{"formula": "MgCdHf2Re4Fe4", "sg": "P1, no. 1", "xc": "AM05", "N(E) within ~0.4 eV of EF [states/eV per atom]": 0.916, "spin polarisation in the vicinity of the Fermi level [%]": -3.33, "largest single-site spin moment (m_max) [μ_B]": 1.426}
{"formula": "sudburyite (palladium antimonide)", "case": "Pt incorporated on the Pd sublattice (PtPd), 1 in every 16 substituted", "xc": "r2SCAN meta-GGA", "N(E) within ~0.4 eV of EF [states/eV per atom]": 0.431}